DFT results

formula & system & theory & remark & oxygen-17 quadrupolar coupling C_Q [MHz] \\
\hline
amorphous form of InGaZnO4 & O atom (bonded to 1 In and 2 Zn; 2.33 Å from the defect) at an O vacancy holding one H (charge -1; as H on metal; the missing O was bonded to 1 In, 1 Ga and 1 Zn; nearest metals Ga at 1.8 Å, Zn at 2.1 Å, In at 2.6 Å, Zn at 2.7 Å and Zn at 3.3 Å) & LAK on r2SCAN geometries & such values missed their lab check; a learned potential made the glass; it may ionize in a larger cell; metals trap two of the electrons, and in HSE06 such forms are almost never as stable as charge +1; includes a lasting rearrangement of the glass & 1.73 \\